First-principles data

| compound | space group | case | method | remark | result |
|---|---|---|---|---|---|
| YPd₆Zn | #123 | - | r2SCAN-L | doubtful: it includes the strain energy of another functional's geometry | formation energy -0.56 eV/atom |
| Ti2AgAl3 | Cmmm | -1.5% biaxial strain in the (010) plane | TPSS | - | DOS within ~0.2 eV of E_F 0.485 states/eV per atom |